Calculated properties

Compound  Symmetry  System  Functional  Strain energy [meV/atom]  Uniaxial stress (+ tensile, − compressive) [GPa]
PtPd₇  Cmmm, orthorhombic  +3% uniaxial strain along [001], other dimensions held  EAM (force field)  9.011  6.222